- aqueous [Ir(OH)2(H2O)4]⁺, octahedral, singlet: ωB97M-V/SMD//B3LYP-D4 with no outer waters Ir–OH Wiberg bond index 0.56, smallest Wiberg bond order among the Ir–OH2 bonds 0.27, greatest Ir–Ow Wiberg index among the water ligands 0.37